First-principles data

Ta3HfTi4Si8 (Pmm2)
functional: GGA-PBE
average distance from Hf to its 12 nearest neighbors: 2.942 Å

AuHfTi₃Zn (Cm, #8)
functional: GGA-PBEsol
average distance from Hf to its 12 nearest neighbors: 2.944 Å
average distance from Ti to its 12 nearest neighbors: 2.901 Å

B₈HfNbTaTi (Pmmm, #47)
functional: GGA-PBEsol
average distance from Hf to its 12 nearest neighbors: 2.436 Å

Hf₂NbSi₈Ti₄Zr (Pmm2, #25)
functional: GGA-PBE
average distance from Hf to its 12 nearest neighbors: 2.877 Å

Al₆HfZr (Cmcm, #63)
functional: r²SCAN
average distance from Hf to its 12 nearest neighbors: 2.890 Å

HfZr (C2/m, #12)
functional: GGA-PBE
average distance from Hf to its 12 nearest neighbors: 3.188 Å
average distance from Zr to its 12 nearest neighbors: 3.191 Å